DFT results

[PBEsol] tetragonal Ti4CoCu8Al3 (space group P4/mmm): atomic volume = 13 Å^3/atom
[PBEsol] orthorhombic Hg7Cu (space group Cmmm) (remark: without LO-TO splitting): highest-frequency Γ mode without LO–TO splitting = 137 cm⁻¹
[vdW-DF-C09] tetragonal In2GaTe2S (space group P4mm), at 4 GPa: atomic volume = 26 Å^3/atom
[SevenNet-l3i5 (machine-learned potential)] triclinic Sc2Al3SiGe (space group P-1), P-1 order with 100% unlike pairs: atomic volume = 18 Å^3/atom